Simulation summary

Compound, System, Functional, Remark, "Change in adsorbate binding energy from the clean surface (positive = weakened, negative = strengthened) [eV]"
MoCp(CO)2(NO) adsorbed on Mo(321) precovered with 1.8 (Cp) per nm², surface cell area 1.67 nm², rev-vdW-DF2, this method missed its lab check on clean surfaces; an adsorbed state may be short-lived; it may split as it lands, 0.69
adsorbed Ru(PF3) on Ru(0001) with preadsorbed O at 9.8 atoms/nm², surface cell area 1.02 nm², rev-vdW-DF2, this method missed its lab check on clean surfaces; a bond is so stretched that an adsorbate may be little more than its pieces; a ligand is bound by another atom than usual, 0.95
Ni(acac)2 adsorbed on Al/Ni-terminated NiAl(110) precovered with 12.2 Al per nm², "1.64 nm² cell, acac: acetylacetonate", optB88-vdW//rev-vdW-DF2, the same calculation in rev-vdW-DF2 missed its lab check on clean surfaces; an adsorbed state may be short-lived; it binds differently on the clean surface, -1.50
H2(ads) on Rh(111) with an initial acetylacetonate coverage of 1.3 per nm², "1.57 nm² cell, acac: acetylacetonate", RPBE//rev-vdW-DF2, the same calculation in rev-vdW-DF2 missed its lab check on clean surfaces; it may split as it lands; the clean surface's cell may differ in width, 0.05